DFT results

compound  space group  system  functional  result  experiment
titanium gallium nitride Ti3GaN  Cmcm  -  DFT-r2SCAN  London penetration depth without defects in r2SCAN, with any correction for spin-orbit coupling 62 nm; coherence length without defects in r2SCAN, with any correction for spin-orbit coupling 1321 nm; product of λ and the phonons' mean square energy 409 meV²; logarithmic mean energy of the phonons that couple in r2SCAN, with any correction for spin-orbit coupling 27.4 meV  -
gadolinium hafnium boride GdHfB4  P6/mmm  -  DFT-r2SCAN  shear modulus 200 GPa; Young's modulus 452 GPa  -
CuRh2Se4  Fd-3m  -  G0W0@r2SCAN  lifetime of electrons at 2 eV by G0W0 4.8 fs; inelastic mean free path of electrons at 2 eV by G0W0 1.8 nm; inelastic mean free path of electrons at 5 eV by G0W0 2.6 nm; lifetime of holes at 2 eV by G0W0 3.0 fs; inelastic mean free path of holes at 2 eV by G0W0 0.38 nm  -
PbSb2Te4  R-3m  -  AMSET without the carriers' screening of phonons (r2SCAN's bands fitted to HSE06's, with spin-orbit coupling)  Seebeck coefficient with 10¹⁹ electrons per cm³ at 600 K by AMSET -199 μV/K; rate at which polar phonons scatter electrons in the pure crystal at 600 K 47.7 per ps; share of polar phonons in the pure crystal's scattering of electrons at 600 K 92 %; conductivity with 10¹⁹ electrons per cm³ at 600 K by AMSET 347 S/cm  -
copper indium selenide Cu2InSe3  Cc  -  DFT-r2SCAN  formation energy -0.45 eV/atom  -
calcium lead selenide CaPb3Se4  Cmmm  -  DFT-r2SCAN  electronic permittivity by r2SCAN 12.15  -
Zn2SiTe4  I-4  -  HSEsol  volume 28.6 Å³/atom  -
ordered Cu2Se2.5S0.5  Pmmn  -  DFT-r2SCAN  phonon-limited resistivity at 300 K along the best direction in r2SCAN 69.73 μΩ cm  -
Te2O5  P21  (101) face  DFT-r2SCAN  surface energy 0.69 J/m2  -
scandium copper silicide ScCu2Si2  I4/mmm  -  DFT-r2SCAN  ratio of the second-greatest to the greatest of the three principal plasma energies 1; share of sunlight that a flat surface absorbs 45 %; transmittance of daylight through a film 10 nm thick 24 %; plasmonic quality −ε1/ε2 at 633 nm 0.00; reflectance at 633 nm 54 %; contrast of the reflectance between polarisations at 633 nm 5 points  -
iron germanide Fe2Ge3  R-3c  (11-23) face  DFT-r2SCAN  work function 4.64 eV  -
Co5SiB2  I4/mcm  -  DFT-PBEsol  bulk modulus 220 GPa  -
strontium bismuth oxide Sr5Bi3O  I4/mcm  -  DFT-r2SCAN  net magnetic moment 0.00 μB/atom  -
Sc3SiC  P4/mbm  -  DFT-r2SCAN  bulk modulus 114 GPa  -
Na2Mg2Si5O13  C2/m  -  DFT-r2SCAN  calculated least direct gap 5.32 eV  -
MgGeP2  I-42d  pair: Ge Mg  a learned potential  cost of the cheapest exchange of two atoms by a learned potential, in cells that it relaxed and DFT didn't 1.70 eV; height of the lowest other order in the smallest cells, or in any if it lies clearly below the crystal, by a learned potential, in cells that it relaxed and DFT didn't 51 meV per atom  -
chromium tantalum oxide Cr2Ta2O11  R-3m  -  r2SCAN, of the electrons alone, at long wavelengths  birefringence 0.233; refractive index 2.130  -
SrGe(BO3)2  R-3  -  DFT-HSE06  calculated band gap 6.50 eV  -
SrLaMnSbO6  Pc  -  DFT-HSE06  calculated least direct gap 3.25 eV  -
D019 Fe3Ge  P63/mmc  -  DFT-r2SCAN  width of the hyperbolic range of photon energy 0.00 eV; chroma C* 1; lightness L* 79; redness a* -1; yellowness b* 1; least plasma energy over polarisations 4.61 eV  -
hafnium titanium oxide Hf2TiO6  Pbcn  -  r2SCANh  static dielectric constant 28.6  -
β-Ga2O3  -  -  TASK  calculated band gap 4.08 eV  band gap = 4.9 eV (bulk)
perite PbBiO2Cl  -  -  DFT-r2SCAN  density 8.13 g/cm³; energy above competing phases -63 meV/atom; cohesive energy 3.85 eV/atom  density = 8.16 g/cm³ (perite)
SrAg2Si2  I4/mmm  (112) surface  DFT-r2SCAN  surface energy 0.89 J/m2  -